First-principles data

Formula, Space group, Case, Theory, Remark, Result
C4H6Cl10Sn4, P-1, -, r2SCAN+D3(BJ), -, formation enthalpy -0.61 eV/atom
ordered In0.6Al0.4P0.6Sb0.4, Imm2, -0.5% [100] uniaxial strain, GW (G₀W₀@HSE06), -, computed direct band gap 1.363 eV
ordered In0.8Al0.2P0.6As0.4, I-4m2, -, DFT (PBEsol), -, hole effective mass (harmonic mean over directions) 0.112 m_0; G_VRH 32.30 GPa; VRH Young's modulus 83.18 GPa; C11 115.9 GPa; C12 29.57 GPa
MnFeHfGe2, I-4m2, -, r2SCAN meta-GGA, doubtful, formation enthalpy -0.32 eV/atom
HfTa3Nb2Ru6, P4mm, -, r2SCAN meta-GGA, -, density 13.10 g cm⁻³; mean nearest-neighbor separation 2.711 Å; a 3.095 Å; unit-cell parameter c 20.03 Å; avg. NN distance at the Hf site (8 neighbors) 2.772 Å
Pd3Ni5, Cmmm, -, SevenNet-l3i5 (machine-learned potential), -, formation enthalpy 0.03 eV/atom
Hf2CoN2, I4/mmm, -, HSE06 hybrid DFT, -, computed energy band gap 0.00 eV
TiTaPt2AlCu3, Pmm2, -3% biaxial strain in the (001) plane, OFR2, -, mean density of states in a window of roughly ±0.2 eV centred on E_F 0.627 states/eV per atom
V2CrCu, P4/mmm, -, rSCAN, -, mean density of states in a window of roughly ±0.2 eV centred on E_F 0.933 states/eV per atom; mean Fermi speed 2.561 10⁵ m/s
Hf3Rh2PdAl3, P-62m, -1% (0001) biaxial strain, mBEEF, -, mean density of states in a window of roughly ±0.2 eV centred on E_F 0.438 states/eV per atom
zinc blende HgTe, -, -, Stillinger-Weber (force field), -, relative energy vs. the P42/mnm polymorph -71.29 meV per atom
C3H12GaN, R3m, -, HSE06+D3(BJ), doubtful, hole effective mass (harmonic mean over directions) 2.354 m_0
YTaN2O, Ima2, -, MACE-MPA-0 (machine-learned potential), -, bulk modulus B 191 GPa
ordered AlP0.4As0.2Sb0.4, R3m, "R3m-ordered, unlike-pair fraction 14%", r2SCAN meta-GGA, -, cell volume per atom 24.4 A^3/atom
V2MoO8, Cmm2, +0.75% [100] uniaxial strain, evGW0@PBEsol, "doubtful: differences from other cells or methods may come from unequal k-meshes, smearings or other settings", computed energy band gap 2.44 eV
TeAsI, P3m1, -, TASK, -, hole effective mass (harmonic mean over directions) 0.652 m_0